Simulation summary

| formula | lab value | method | remark | result |
|---|---|---|---|---|
| GaSe(0001) (P6$_3$/mmc) covered by cubic TaIr$_3$(100) | - | r²SCAN+rVV10 with HSE06 band edges | this method failed a lab check: a barrier's change between two metals on one substrate | Schottky barrier Φ$_n$ 0.779 eV; Schottky barrier Φ$_p$ 1.01 eV |
| monolayer WSSe (S side down) on ZrSiSe | - | r²SCAN+rVV10 with HSE06 band edges | this method failed a lab check: a barrier's change between two contacts, against spectra | Schottky barrier Φ$_n$ 0.942 eV; Schottky barrier Φ$_p$ 0.988 eV |
| Ta(110) contact to ZrSe$_2$ monolayer | - | r²SCAN+rVV10 with HSE06 band edges | the sheet didn't stay whole; this method failed a lab check: a barrier's change between two contacts, against spectra | Schottky barrier Φ$_n$ 0.444 eV; Schottky barrier Φ$_p$ 0.598 eV |
| Fm-3m Al(100) on I41/a BaMoO4(001) | - | r²SCAN+rVV10 with HSE06 band edges | this method failed a lab check: a barrier's change between two metals on one substrate | Schottky barrier Φ$_n$ 0.661 eV; Schottky barrier Φ$_p$ 4.86 eV |
| orthorhombic MgTe$_2$O$_5$(110) covered by cubic Pd(100), fit 2 | - | r²SCAN+rVV10 with HSE06 band edges | this method failed a lab check: a barrier's change between two metals on one substrate | Schottky barrier Φ$_n$ 2.37 eV; Schottky barrier Φ$_p$ 0.900 eV |
| rhombohedral InSe(0001) covered by cubic Bi$_2$Ir$_2$O$_7$(111) | - | r²SCAN+rVV10 with HSE06 band edges | this method failed a lab check: a barrier's change between two metals on one substrate | Schottky barrier Φ$_n$ -0.137 eV; Schottky barrier Φ$_p$ 1.26 eV |
| cubic C(111) covered by tetragonal NbTe$_4$(100) | - | r²SCAN+rVV10 with HSE06 band edges | this method failed a lab check: a barrier's change between two metals on one substrate | Schottky barrier Φ$_n$ 3.58 eV; Schottky barrier Φ$_p$ 1.72 eV |
| MoN/ZnS(110) | - | r²SCAN with HSE06 band edges | this method failed a lab check: a barrier's change between two contacts on one III–V crystal; this method failed a lab check: a barrier's change between two nitrides or other such compounds on Si or Ge | Schottky barrier Φ$_n$ 1.36 eV; Schottky barrier Φ$_p$ 2.00 eV |
| Fm-3m Ag(100)/Fm-3m Rb2PtCl6(111), fit 2 | - | r²SCAN+rVV10 with HSE06 band edges | this method failed a lab check: a barrier's change between two metals on one substrate | Schottky barrier Φ$_n$ 0.569 eV; Schottky barrier Φ$_p$ 2.45 eV |
| P4/mmm Sr2Nb5O9(001) on Fd-3m Si(100) | - | r²SCAN+rVV10 with HSE06 band edges | this method failed a lab check: a barrier's change between two metals on one substrate | Schottky barrier Φ$_n$ 0.695 eV; Schottky barrier Φ$_p$ 0.420 eV |
| Pd/GaAs(110) | Pd on GaAs: Schottky barrier for electrons = 0.91 eV (n-type, I-V), Schottky barrier for holes = 0.49 eV (single crystal, (100) face, 300 K, p-type, chemically etched surface, I-V) | r²SCAN with HSE06 band edges | this method failed a lab check: a barrier's change between two contacts on one III–V crystal; this method failed a lab check: a barrier's change between two nitrides or other such compounds on Si or Ge | Schottky barrier Φ$_n$ 0.706 eV; Schottky barrier Φ$_p$ 0.519 eV |
| Al(100) contact to WSSe monolayer (Se side down) | - | r²SCAN+rVV10 with HSE06 band edges | this method failed a lab check: a barrier's change between two contacts, against spectra | Schottky barrier Φ$_n$ 1.05 eV; Schottky barrier Φ$_p$ 0.883 eV |
| Pd(001) on SrO(001) (rock salt structure) | - | r²SCAN+rVV10 with HSE06 band edges | - | Schottky barrier Φ$_n$ 2.66 eV |
| P-62m Pd2Si(11-21) on I-42d CuInTe2(110) | - | r²SCAN+rVV10 with HSE06 band edges | this method failed a lab check: a barrier's change between two metals on one substrate | Schottky barrier Φ$_n$ 0.407 eV; Schottky barrier Φ$_p$ 0.424 eV |
| Cmcm NiB(110) on P63/mmc K3Sb(0001), fit 3 | - | r²SCAN+rVV10 with HSE06 band edges | this method failed a lab check: a barrier's change between two metals on one substrate | Schottky barrier Φ$_n$ 0.193 eV; Schottky barrier Φ$_p$ 0.676 eV |
| orthorhombic CdP$_2$(100) covered by hexagonal Hf$_5$Ge$_3$(10$\bar{1}$0) | - | r²SCAN+rVV10 with HSE06 band edges | this method failed a lab check: a barrier's change between two metals on one substrate | Schottky barrier Φ$_n$ 0.641 eV; Schottky barrier Φ$_p$ 1.48 eV |